r2SCAN meta-GGA run on LaPd6Si4 (P-6m2) finished: unit-cell parameter a = 7.076 angstrom, c = 3.998 angstrom
r2SCAN meta-GGA run on As2In3P (I-4m2) finished: unit-cell parameter a = 4.274 angstrom, c = 18.10 angstrom, mass density = 5.277 g/cm3, mean distance to the closest neighbouring atom = 2.606 angstrom, separation of the closest pair of atoms = 2.578 angstrom
HSE06 hybrid DFT run on Al2MgTe4 (Ama2) finished: unit-cell parameter a = 8.713 angstrom, lattice parameter b = 8.759 angstrom, c = 12.02 angstrom, mass density = 4.262 g/cm3, mean distance to the closest neighbouring atom = 2.629 angstrom, mean Al–neighbor distance (4 nearest neighbors) = 2.653 angstrom
HSE06 hybrid DFT run on CaClNSr (R3m) finished: unit-cell parameter a = 3.765 angstrom, c = 20.53 angstrom, mass density = 3.503 g/cm3, mean distance to the closest neighbouring atom = 2.629 angstrom, separation of the closest pair of atoms = 2.482 angstrom
r2SCAN meta-GGA run on Ag2Li2P2Sr (R-3m), Si_P center, 1/8 substitution finished: unit-cell parameter a = 4.352 angstrom, c = 23.87 angstrom, mean distance between the dopant and its 10 nearest neighbours = 2.836 angstrom, ΔV/V (per-atom volumes) = 0.715 %
r2SCAN meta-GGA run on InMg7 (Fm-3m), Sn_In center, 1/8 substitution finished: unit-cell parameter a = 8.970 angstrom, mean distance between the dopant and its 12 nearest neighbours = 3.171 angstrom, ΔV/V (per-atom volumes) = -0.003 %
r2SCAN meta-GGA run on CaCuS3Sc (Cmcm) finished: unit-cell parameter a = 3.741 angstrom, lattice parameter b = 12.47 angstrom, c = 9.747 angstrom
DFT (PBEsol) run on Fe2Si (P-3m1), Cr_Fe center (next to 3 Fe and 5 Si), 1/24 substitution (remark: doubtful) finished: unit-cell parameter a = 3.888 angstrom, c = 4.781 angstrom, mean distance between the dopant and its 8 nearest neighbours = 2.399 angstrom, ΔV/V (per-atom volumes) = 0.371 %
r2SCAN meta-GGA run on BCo6Ti2 (Fm-3m), Pd_Co center, 1/24 substitution (remark: doubtful) finished: unit-cell parameter a = 7.323 angstrom, ⟨d_NN⟩ at the dopant site = 2.033 angstrom, ΔV/V (per-atom volumes) = 1.357 %
r2SCAN meta-GGA run on Pb4S4SnTe (R3m) finished: unit-cell parameter a = 4.283 angstrom, c = 52.33 angstrom, mass density = 7.212 g/cm3, mean distance to the closest neighbouring atom = 2.996 angstrom, separation of the closest pair of atoms = 2.925 angstrom
r2SCAN meta-GGA run on Y8IrZn2 (P-1) finished: unit-cell parameter a = 5.112 angstrom, lattice parameter b = 6.719 angstrom, c = 9.199 angstrom
HSE06 hybrid DFT run on H2ILiSe (Pmma) finished: unit-cell parameter a = 7.498 angstrom, lattice parameter b = 4.313 angstrom, c = 6.745 angstrom